DFT results

inward diffusion of N at the Si-terminated MnP-type RhSi(011) surface, axes b < a < c, the most weakly bound atom of an adsorbed layer of 5.1 N atoms/nm² (4 per cell), with the others left on the surface, from its most stable site on the surface to that up to 2.15 Å deep | BEEF-vdW on rescaled rev-vdW-DF2 geometries (remark: not checked against measurements; metastable, as a structure with another adatom moved lies lower; the saddle leads to a state with another adatom moved) | overall barrier (without zero-point energy): 1.62 eV
β-Si3N4(0001) with a NH2 coverage of 6.0 nm⁻² and a NH coverage of 6.0 nm⁻², etch step (*N)2(*NH)Si(NH2) + HF(g) + HF(g) → (*N)(*NH)SiF(NH2) + *NH + HF(g) (HF breaking the Si-N back bond (to *N), with a second HF as the proton's relay), 1.50 nm² cell | r²SCAN+rVV10 (remark: this method missed its lab check on barriers; a better way to the gas may need less; a higher saddle may lie on the way; the saddle covers only a later part of the step) | overall barrier (largest rise from any state to a later one, desorption included): 2.18 eV
near-surface diffusion of C deeper into Si/Ti-terminated Ti5Si3(0001), 2.1 C atoms/nm², from its most stable site up to 2.15 Å deep to that 2.15 to 4.3 Å deep | RPBE on rescaled rev-vdW-DF2 geometries (remark: not checked against measurements) | overall barrier (without zero-point energy): 3.46 eV
inward hopping of O at the W (100) facet, 1.2 O atoms/nm², from its most stable site up to 2.15 Å deep to that 2.15 to 4.3 Å deep | RPBE on rescaled rev-vdW-DF2 geometries (remark: the same calculation in rev-vdW-DF2 missed its lab check) | overall barrier (without zero-point energy): 0.49 eV
outward diffusion of N at the Si-terminated hexagonal MoSi2(10-11) surface, the most weakly bound atom of an adsorbed layer of 5.6 N atoms/nm² (4 per cell), with the others left on the surface, from its most stable site 2.15 to 4.3 Å deep to that up to 2.15 Å deep | r²SCAN+rVV10 on rescaled rev-vdW-DF2 geometries (remark: not checked against measurements; the layer reconstructs the surface, and other reconstructions may be lower; a lower route may have been missed) | overall barrier (without zero-point energy): 0.77 eV
near-surface diffusion of N deeper into Ni/Si-terminated NiSi(010), axes b < a < c, the most weakly bound atom of an adsorbed layer of 5.2 N atoms/nm² (3 per cell), with the others left on the surface, from its most stable site on the surface to that up to 2.15 Å deep | BEEF-vdW on rescaled rev-vdW-DF2 geometries (remark: not checked against measurements) | overall barrier (without zero-point energy): 2.44 eV
outward transport of nitrogen atoms at the ScSi (010) facet terminated by scandium, axes c < a < b, the most weakly bound atom of an adsorbed layer of 10.3 N atoms/nm² (6 per cell), with the others left on the surface, from its most stable site up to 2.15 Å deep to that on the surface | r²SCAN+rVV10 on rescaled rev-vdW-DF2 geometries (remark: not checked against measurements) | overall barrier (without zero-point energy): 1.54 eV
amorphous InGaZnO4 with 6.9 OH per nm², reaction O-Ti(NMe2)3* + H2O → O-Ti(NMe2)2(OH)* + HNMe2 (co-reactant's ligand exchange; following O-H* + Ti(NMe2)4 → O-Ti(NMe2)3* + HNMe2; the grafted Ti is bonded to two O of the surface), 1.16 nm² cell | HSE06-D3(BJ)//r²SCAN+rVV10 (remark: r2SCAN+rVV10 missed its lab check on barriers; a higher saddle may lie on the way; one patch of a glass that a learned potential made; the path ends above the lowest product, and the step's own rise may be far lower) | overall barrier (largest rise from any state to a later one, desorption included): 1.01 eV